Calculated properties

compound  space group  system  theory  remark  substitution energy [eV]
BaCaMgAu2  #119  Cd_{Mg}, substituted fraction x = 1/5  DFT-HSE06  -  -0.14
URh2Ge2  Cmme  Sn substituting for Ge (5-fold site), 1 in 12  SOGGA11  not the ground state; doubtful: it includes the strain energy of another functional's geometry  0.79
Y6PdCu5  Cmmm  Mn substituting for Cu (site 2 of 3), 1 in 15  DFT-PBEsol  -  1.29
orthorhombic black phosphorus  -  Cl_{P}, substituted fraction x = 1/24  HSE06+D3(BJ)  doubtful: it includes the strain energy of another functional's geometry  2.34
bcc vanadium  -  Zn_{V}, substituted fraction x = 1/32  PET-OMat-S (machine-learned potential)  -  0.21
Ag6SiSO8  #141  Zr_{Ag} (5-fold site), substituted fraction x = 1/12  N12  doubtful: it includes the strain energy of another functional's geometry  -4.37
In4AlSb5  I-4  Cd substituting for Al, 1 in 4  r2SCAN+D3(BJ)-ATM  doubtful  0.67
NaAg3S2  #227  Ni_{Ag}, substituted fraction x = 1/12  DFT-PBEsol  -  0.65
TiNbMo  #156  W_{Mo}, substituted fraction x = 1/9  DFT-PBEsol  -  0.16
NbIr  #123  Pd_{Nb}, substituted fraction x = 1/16  DFT-r2SCAN  doubtful  0.42
trirutile-type magnesium tantalate  -  Ru_{Ta}, substituted fraction x = 1/8  DFT (LDA)  doubtful: it includes the strain energy of another functional's geometry  7.76
Pb3Sn2HgTe6  #6  Al_{Pb} (site 2 of 3), substituted fraction x = 1/6  DFT (LDA)  doubtful: it includes the strain energy of another functional's geometry  0.11
CdZn7S6Se2  #1  As_{Se} (next to 4 Zn), substituted fraction x = 1/4  DFT-PBEsol  -  2.04
ZrCuGe2  #129  Si_{Ge} (4-fold site), substituted fraction x = 1/16  DFT-r2SCAN  -  -0.09
Cr3Si-type Nb3Rh  -  Li_{Rh}, substituted fraction x = 1/8  OFR2  doubtful: it includes the strain energy of another functional's geometry  2.68
Hf3Zn3N  #227  Fe_{Zn} (6-fold site), substituted fraction x = 1/12  DFT-r2SCAN  doubtful  0.53
CdSnO3  Pnma  Bi substituting for Cd, 1 in 8  DFT-r2SCAN  doubtful  1.50
SnO2 (stannic oxide)  -  In_{Sn} in a sheet, substituted fraction x = 1/12  DFT-PBEsol  -  2.48
Tl4SiS4  Cc  Hg substituting for Tl (site 1 of 4), 1 in 16  rMS-RPBEl  doubtful: it includes the strain energy of another functional's geometry  1.29
β-K2SO4-type barium orthosilicate  -  B_{Si}, substituted fraction x = 1/4  AM05  doubtful: it includes the strain energy of another functional's geometry  3.45
BeHgS2  R3m  Al substituting for Hg, 1 in 13  DFT-HSE06  doubtful: it includes the strain energy of another functional's geometry  -1.15
enargite-type Cu3SbS4  -  Cr_{Cu} (site 1 of 2), substituted fraction x = 1/12  MACE-MPA-0 (machine-learned potential)  -  -0.47
Mn2CoGe  F-43m  Ga substituting for Co, 1 in 8  r2SCAN+rVV10  doubtful: it includes the strain energy of another functional's geometry  2.09
Hf2Nb2WC5  #160  Si_{C} (next to 6 Hf), substituted fraction x = 1/20  MACE-MPA-0 (machine-learned potential)  -  3.49
tetragonal diiron boride  #140  As_{Fe}, substituted fraction x = 1/16  PET-OMat-S (machine-learned potential)  -  2.03
TaW2MoP4  P3m1  B substituting for P (next to 3 Mo and 3 W), 1 in 16  r2SCAN+D3(BJ)-ATM  -  0.80
Fr2RbScF6  #225  Zr_{Sc}, substituted fraction x = 1/4  DFT-r2SCAN  -  3.11
CaPd3Si2  #44  Al_{Si} (site 2 of 2), substituted fraction x = 1/12  BEEF-vdW  doubtful: it includes the strain energy of another functional's geometry  -0.61
Ba3Sn5  #63  Ca_{Ba} (10-fold site), substituted fraction x = 1/12  AM05  doubtful: it includes the strain energy of another functional's geometry  0.60
Sc4Ga3Ge  #25  Li_{Ga} (site 1 of 3), substituted fraction x = 1/12  DFT-r2SCAN  -  2.13
Au3Cu  #221  Fe_{Cu}, substituted fraction x = 1/8  DFT-r2SCAN  -  0.66
Mg4IrZn  I4/mcm  Pt substituting for Ir, 1 in 8  DFT-HSE06  -  -0.91